PtPd2In in P4/mmm by vdW-DF3-opt2 => N(E) within ~0.2 eV of E<sub>F</sub> 0.806 states/eV per atom, average v<sub>F</sub> 3.597 10⁵ m/s
AgCuAl2 in Pmm2 by GGA-PBEsol => N(E) within ~0.2 eV of E<sub>F</sub> 0.192 states/eV per atom, average v<sub>F</sub> 8.301 10⁵ m/s, arithmetic mean of the Voigt and Reuss shear moduli 45.13 GPa, VRH Young's modulus 119.8 GPa, directionally averaged bare plasma frequency 5.947 eV, ρ<sub>0λ</sub> averaged over transport directions 15.68 10⁻¹⁶ Ω m²
MgLu<sub>3</sub>O in Pm-3m, +3% isotropic strain within the (111) plane by HSE => N(E) within ~0.2 eV of E<sub>F</sub> 0.491 states/eV per atom, E<sub>strained</sub> − E<sub>unstrained</sub> 18.00 meV per atom, direction-averaged in-plane stress σ<sub>ip</sub> (positive for tension) 4.436 GPa
infinite-layer SrCuO2 in P4/mmm, +1.6% biaxial strain in the (001) plane by GGA-PBEsol => N(E) within ~0.2 eV of E<sub>F</sub> 0.189 states/eV per atom, average v<sub>F</sub> 6.477 10⁵ m/s, E<sub>strained</sub> − E<sub>unstrained</sub> 7.029 meV per atom, direction-averaged in-plane stress σ<sub>ip</sub> (positive for tension) 5.484 GPa
MoGeSi in F222 by TM => N(E) within ~0.2 eV of E<sub>F</sub> 0.298 states/eV per atom
HfIrGe in P-6m2 by GGA-PBEsol => N(E) within ~0.2 eV of E<sub>F</sub> 0.647 states/eV per atom, average v<sub>F</sub> 4.360 10⁵ m/s, arithmetic mean of the Voigt and Reuss shear moduli 91.15 GPa, VRH Young's modulus 238.0 GPa, elastic stiffness constant C<sub>11</sub> 383.1 GPa, elastic stiffness constant C<sub>12</sub> 203.3 GPa
Li2Al in Cmmm by HSE => N(E) within ~0.2 eV of E<sub>F</sub> 0.229 states/eV per atom
Ta<sub>3</sub>Mg in P4/mmm by r²SCAN => N(E) within ~0.2 eV of E<sub>F</sub> 0.730 states/eV per atom, average v<sub>F</sub> 3.955 10⁵ m/s
CaCd<sub>3</sub> in Pm-3m by r²SCAN => N(E) within ~0.2 eV of E<sub>F</sub> 0.520 states/eV per atom, average v<sub>F</sub> 8.602 10⁵ m/s, directionally averaged bare plasma frequency 7.538 eV, ρ<sub>0λ</sub> averaged over transport directions 9.060 10⁻¹⁶ Ω m²
antiperovskite Mn<sub>4</sub>N, ε = +1.5% along [001], all other strain components zero by LDA => N(E) within ~0.2 eV of E<sub>F</sub> 1.321 states/eV per atom, spin polarization near the Fermi level 11.09 %, largest atomic spin magnetic moment 3.182 μB [expt.: unstrained Mn4N (antiperovskite, Pm-3m): ordered moment = 3.53 μB (powder, for Mn, 300 K, corner site Mn(I), neutron diffraction)]
Cu2As in Fm-3m by r²SCAN => N(E) within ~0.2 eV of E<sub>F</sub> 0.387 states/eV per atom, average v<sub>F</sub> 8.079 10⁵ m/s, arithmetic mean of the Voigt and Reuss shear moduli 31.03 GPa, VRH Young's modulus 85.19 GPa, elastic stiffness constant C<sub>11</sub> 135.3 GPa, elastic stiffness constant C<sub>12</sub> 99.78 GPa
Zr<sub>2</sub>HfN in Immm, lattice fixed to that of Zr<sub>2</sub>TiN by HSE => N(E) within ~0.2 eV of E<sub>F</sub> 0.375 states/eV per atom, average v<sub>F</sub> 4.970 10⁵ m/s
V2WMo in Fm-3m, on the lattice of Ta2WMo by HSE => N(E) within ~0.2 eV of E<sub>F</sub> 0.928 states/eV per atom, average v<sub>F</sub> 5.282 10⁵ m/s
HgCd2SSe2 in P3m1 by r²SCAN => N(E) within ~0.2 eV of E<sub>F</sub> 0.333 states/eV per atom
YAlB in Cmcm by r²SCAN => N(E) within ~0.2 eV of E<sub>F</sub> 0.508 states/eV per atom, directionally averaged bare plasma frequency 4.494 eV, ρ<sub>0λ</sub> averaged over transport directions 13.45 10⁻¹⁶ Ω m²
Y<sub>2</sub>Ir<sub>2</sub>Li in Immm by GGA-PBEsol => N(E) within ~0.2 eV of E<sub>F</sub> 0.424 states/eV per atom, arithmetic mean of the Voigt and Reuss shear moduli 37.75 GPa, VRH Young's modulus 100.4 GPa, directionally averaged bare plasma frequency 4.096 eV, ρ<sub>0λ</sub> averaged over transport directions 17.86 10⁻¹⁶ Ω m², Poisson's ratio from the Hill-averaged bulk and shear moduli 0.329
Y2Ni2Si in Immm, on the lattice of Sc2Ni2Si by rev-vdW-DF2 => N(E) within ~0.2 eV of E<sub>F</sub> 0.622 states/eV per atom
Y2IrNi3 in R-3m by vdW-DF-C09 => N(E) within ~0.2 eV of E<sub>F</sub> 0.904 states/eV per atom
WAl in Fd-3m by r²SCAN => N(E) within ~0.2 eV of E<sub>F</sub> 0.206 states/eV per atom, average v<sub>F</sub> 4.895 10⁵ m/s, arithmetic mean of the Voigt and Reuss shear moduli 64.23 GPa, VRH Young's modulus 175.3 GPa, elastic stiffness constant C<sub>11</sub> 239.5 GPa, elastic stiffness constant C<sub>12</sub> 204.4 GPa
Hf<sub>2</sub>Mn<sub>3</sub>Ga in R-3m, +0.5% isotropic strain within the (0001) plane by mBEEF => N(E) within ~0.2 eV of E<sub>F</sub> 0.829 states/eV per atom, E<sub>strained</sub> − E<sub>unstrained</sub> 0.688 meV per atom, direction-averaged in-plane stress σ<sub>ip</sub> (positive for tension) 2.067 GPa
TiInSb in P4/nmm by LDA => N(E) within ~0.2 eV of E<sub>F</sub> 0.828 states/eV per atom
VRhCo<sub>4</sub> in F-43m by r²SCAN (remark: doubtful) => N(E) within ~0.2 eV of E<sub>F</sub> 0.945 states/eV per atom, spin polarization near the Fermi level -52.56 %, largest atomic spin magnetic moment 1.990 μB
RhCu<sub>2</sub>Al in P4mm by HSE => N(E) within ~0.2 eV of E<sub>F</sub> 0.258 states/eV per atom, average v<sub>F</sub> 7.103 10⁵ m/s
RuZnGa<sub>2</sub> in P4/mmm by r²SCAN (remark: doubtful: it relaxed to a cell whose proportions differ from the given one's by over 8%) => N(E) within ~0.2 eV of E<sub>F</sub> 0.518 states/eV per atom, average v<sub>F</sub> 5.626 10⁵ m/s, arithmetic mean of the Voigt and Reuss shear moduli 51.75 GPa, VRH Young's modulus 139.7 GPa, elastic stiffness constant C<sub>11</sub> 202.9 GPa, elastic stiffness constant C<sub>12</sub> 123.8 GPa